Computed values

DFT (PBEsol) run on tetragonal (P42/nmc) Hf0.5Zr0.5O2 with Y on 6.25% of the cation sites and Ta on 6.25% of the cation sites, clamped to the polar phase's (001) plane at 0% biaxial strain, in its own lowest orientation, one quasi-random Hf14Zr14Y2Ta2O64 cell (remark: not checked against measurements) finished: tr(ε∞)/3 = 5.33